First-principles data

At the ωB97M-V//ωB97X-D3(BJ) level, the removal of NH2 from gaseous TiF2(NH2) to leave TiF2 (remark: not checked against measurements) shows a bond cleavage energy at 0 K of 4.07 eV.
According to DFT (LDA), wz-Al0.75Sc0.25N:Mg,Si with 8.33% Mg and 8.33% Si as percentages of all cation sites (stress-free, one quasi-random Al28Sc12Si4Mg4N48 cell) has a c-axis longitudinal acoustic velocity with piezoelectric stiffening of 8.95 km s⁻¹.
At the r²SCAN ΔSCF on r²SCAN+rVV10 geometries level, a surface N atom (bonded to 3 H and Si; donating an H bond to F, donating 2 H bonds to N; 0.9 Å below the adsorbate-free surface's top heavy atom) beside reacted MoF6 (split into F5Mo (on N) and F (on Si)) on non-crystalline Si3N4 functionalized with NH2 at 4.3 groups/nm² and NH at 4.3 groups/nm² (coverage 0.86 per nm²) (remark: its lab check passed, but had no case like this; one small patch, and a learned potential made the glass; the surface is metastable, as it has a lower form; other products may be lower) shows a N 1s binding energy (referenced to the vacuum level of the adsorbate-free surface, calibrated to one measured line) of 404.38 eV, a binding energy offset of the nitrogen 1s photoemission peak from the substrate's own peak of 3.36 eV, an initial-state contribution to the N 1s core-level shift relative to the substrate peak of 2.41 eV and a final-state contribution to the N 1s core-level shift relative to the substrate peak of 0.95 eV.
At the r²SCAN+rVV10 level, the reaction Cu* + HCl(g) + PMe3(g) → CuCl(PMe3)(g) + 0.5 H2(g) at the added Cu atom (originally bonded to 3 Cu) on Cu(111) with a single adatom (1.37 nm² cell) (remark: not checked against measurements) shows a net reaction energy per atom removed of -1.18 eV.
At the ωB97M-V//ωB97X-D3(BJ) level, the gas-phase oxidative-addition reaction [Rh(acac)(CO)] + CH4 → [RhH(acac)(CH3)(CO)] (acac: acetylacetonate) shows an Eckart tunnelling correction κ for the highest-energy TS at 100 °C of 1, an Eckart tunnelling correction κ for the highest-energy TS at 200 °C of 1, an Eckart tunnelling correction κ for the highest-energy TS at 300 °C of 1 and an Eckart tunnelling correction κ for the highest-energy TS at 400 °C of 1.
According to r²SCAN+rVV10, wz-AlN:Mg,Si with 4.17% Mg and 4.17% Si as percentages of all cation sites (stress-free, one quasi-random Al44Mg2Si2N48 cell) (remark: this method missed its lab check) has a thickness coupling coefficient kt² of 6.8 %.
According to ωB97M-V//ωB97X-D3(BJ), the gas-phase dissociative ionization e⁻ + Ta(SiMe3)F4 → TaF4 + SiMe3⁺ + 2 e⁻ (remark: not checked against measurements) has a 0 K thermochemical threshold energy of 8.61 eV.
According to harmonic transition-state theory on r²SCAN+rVV10//rev-vdW-DF2, SiH2CH3(a) → SiHCH3(a) + H(a) on the Si-terminated (110) face of Mo3Si (remark: the same calculation in rev-vdW-DF2 missed its lab check on barriers) has a log10(k_1/s⁻¹), forward step, T = 200 °C of 11.3, a log10(k_1/s⁻¹), forward step, T = 300 °C of 11.7 and a log10(k_1/s⁻¹), forward step, T = 400 °C of 11.9.
According to DFT-r2SCAN, an O atom (bonded to 1 In and 2 Ga; 3.06 Å from the defect) at an O vacancy (charge +2; the missing O was bonded to 1 Ga and 2 Zn; nearest metals Zn at 2.3 Å, Ga at 2.3 Å, Ga at 3.0 Å, Zn at 3.2 Å and Ga at 3.8 Å) in a-InGaZnO4 at a low density of 5.53 g/cm³ (remark: such values missed their lab check; a learned potential made the glass; includes a lasting rearrangement of the glass) has a ¹⁷O C_Q of 5.32 MHz and a η (EFG) of 0.38.
According to DFT-r2SCAN, an O atom (bonded to 2 In and 1 Zn; 3.00 Å from the defect) at an O vacancy (charge +2; the missing O was bonded to 1 In, 1 Ga and 2 Zn; nearest metals In at 2.4 Å, Zn at 2.5 Å, Zn at 2.8 Å, Ga at 3.0 Å and Ga at 3.3 Å) in amorphous oxide with a metal composition of In:Ga:Zn = 1:3:2 (remark: such values missed their lab check; a learned potential made the glass) has a ¹⁷O C_Q of -4.96 MHz and a η (EFG) of 0.80.
According to PBEsol ΔSCF on r²SCAN+rVV10 geometries, an S atom (in ClOS; bonded to O and Cl) of reacted SOCl2 (split into ClOS (on Si) and Cl (on Ge)) on Si0.5Ge0.5(100)-(2×1) slab whose dimer atoms each carry one H (coverage 0.82 per nm²) (remark: not checked against measurements; one random arrangement of the alloy; other products may be lower; less sure, as electrons probably drifted into a level that the hole pulls down) has a S 2p3/2 XPS chemical shift with respect to S bound to O and 2 Cl in gas-phase SOCl2 of -5.04 eV.
At the PBE0-D3(BJ)//ωB97X-D3(BJ) level, the gas-phase dissociative ionization e⁻ + MeOCH2CH2OMe → CH3OCH2CH2OCH2⁺ (rearranged) + H + 2 e⁻ (parent molecule: 1,2-dimethoxyethane) shows a 0 K thermochemical threshold energy of 10.13 eV.
At the a collision-limit estimate on ωB97M-V//PBE0-D3(BJ) level, the gas-phase reaction AlH2(NH2) → AlH(NH2) + H (remark: not checked against measurements) shows an upper-bound log10 k(p→∞) at 200 °C, with k in s⁻¹ of -23.6, an upper-bound log10 k(p→∞) at 300 °C, with k in s⁻¹ of -16.5 and an upper-bound log10 k(p→∞) at 400 °C, with k in s⁻¹ of -11.5.
According to r²SCAN+rVV10, the band of the bend of OH bonded to two Hf (the higher in wavenumber of 2 such; 2 modes per cell) at the reacting site before the step OH* + EtSH → SEt* + H2O on hydroxylated (-111) surface of monoclinic HfO2 with 2.3 terminal OH/nm² and 2.3 bridging OH/nm² (1.3 nm² cell) (remark: not checked against measurements) has an IR band intensity per simulation cell (electric field along the surface normal) of 2.0 km/mol.
At the HISS level, oxygen vacancy near the Al2O3/Al0.25Ga0.75N(0001) interface (0.8 Å into the amorphous Al2O3 from interface 1, the Ga face, (0001), of Al0.25Ga0.75N against Al2O3, total charge 0, reaction: the O vacancy + H2 → 2 H on its cations) (remark: one path at one site in one model; an end point may not be fully relaxed; not checked against measurements) shows an energy change from the isolated neutral site and gaseous H2 to the initial state of 0.90 eV.
At the r²SCAN+rVV10 level, polar Pca2₁ ZrO2 with cation-site Al and anion-site F fractions of 6.25% and 3.12% respectively (stress-free, one quasi-random Zr30Al2O62F2 cell, uniform polarization reversal with the polar and spacer layers swapping roles) (remark: not checked against measurements) shows an energy barrier for polarization reversal of 40.5 meV per formula unit, an energy of the polarization-reversed state with respect to the starting state, for a fixed dopant arrangement of 31.2 meV per formula unit and a P_s along c (ΔP/2) of 43.6 μC cm⁻².
According to DFT-HSE06, Pd7P3 (R-3) (r2SCAN structure) has a G/A (ballistic) across (0001) of 0.365 ×10¹⁵ S/m², a G/A (ballistic) across (10-10) of 0.322 ×10¹⁵ S/m², a G/A (ballistic) across (11-20) of 0.320 ×10¹⁵ S/m² and a G/A (ballistic) across (10-11) of 0.353 ×10¹⁵ S/m².
At the r²SCAN + Boltzmann transport with a constant mean free path level, Mg2Ni3Si Laves phase (r2SCAN structure) (remark: this method missed its lab check; a component's sign depends on the scattering that is assumed; so anisotropic that a polycrystal's value can lie far from the mean) shows a 295 K ordinary Hall coeff. (low field, B along a, − for electrons, + for holes) of 2.68 ×10⁻¹⁰ m³/C, an initial slope dρ_H/dB of the ordinary Hall resistivity at 295 K for B ∥ c (negative if electron-like) of 6.75 ×10⁻¹⁰ m³/C and an ordinary Hall effect (OHE) coefficient averaged over orientations at 295 K (weak field, negative for electrons) of 4.04 ×10⁻¹⁰ m³/C.
At the transition-state theory on r²SCAN+rVV10 level, the reaction Mo(NtBu)2(NMe2)* + H2 → MoH(NtBu)2* + HNMe2 on AlN(0001), with NH2 on three in four of the top Al atoms and NH3 on the rest, carrying the product of N-H* + Mo(NtBu)2(NMe2)2 → N-Mo(NtBu)2(NMe2)* + HNMe2 (1.00 nm² cell, gas at 10 Pa) (remark: not checked against measurements; the adsorbed and transition states count from slightly different forms of the surface; the polar slab has an unscreened field; the precursor's own reaction is doubtful; the reference surface relaxed to a lower form) shows an Arrhenius activation energy of the surface reaction starting from the adsorbed state at 250 °C of 1.68 eV, a log10 of the forward prefactor in s⁻¹ at 250 °C, with the adsorbed state as the initial state of 9.3 and a base-10 logarithm of the unimolecular rate constant from the adsorbed state in s⁻¹ at 250 °C of -6.9.
At the RPBE + dilute-defect thermodynamics level, antisite vanadium on the silicon sublattice in vanadium disilicide (P6222, No. 180) (remark: not checked against measurements) shows an effective defect formation energy in the stoichiometric compound at low temperature of 1.95 eV.
According to DFT-r2SCAN, a phosphorus–silicon defect pair (P(Ge)–Si(Ge)) in germanium-I (at the measured lattice, charge +1, atom: Si with 1 P at 2.35 Å and 3 Ge at 2.42 Å, part of the defect) has a net Bader charge on Si in the ground state of 0.59 e.
According to DFT-PBEsol, the band of the symmetric C-H stretch of CH3 bonded to C (one mode per cell) at the reacting site after the step EtSH → SEt* + H* (EtSH dissociates at a bond to H) on clean Ru(0001) (1.0 nm² cell) (remark: the product may have lower forms) has a bond length averaged over the stretching bonds of 1.104 angstrom.
According to r²SCAN-D4//ωB97X-D3(BJ), the product-side complex in the gas-phase protolytic ligand exchange RuOF4 + N2H4 → RuO(NH2NH)F3 + HF (singlet) (remark: not checked against measurements; spin-contaminated) has an enthalpy minus the summed enthalpies of the isolated reactants, all at 298 K of -152.5 kJ/mol.
According to r²SCAN ΔSCF on r²SCAN+rVV10 geometries, an N atom (bonded to 2 C and Si, and to Si of the surface) of intact adsorbed SiMe3(NMe2) on dried a-SiO2 slab with a free OH coverage of 1.4 nm⁻² and strained Si exposed at the surface (coverage 0.69 per nm²) (remark: not checked against measurements; one small patch, and a learned potential made the glass; the surface is metastable, as it has a lower form) has a N 1s CLS (reference: N bonded to 2 C and 1 Si in gaseous TMSDMA) of 2.39 eV, a N 1s core-electron binding-energy shift excluding final-state relaxation, relative to N coordinated by 2 C and Si in gas-phase SiMe₃(NMe₂) of 3.44 eV and a final-state contribution to the N 1s core-level shift relative to N bonded to 2 C and Si in gas-phase SiMe3(NMe2) of -1.05 eV.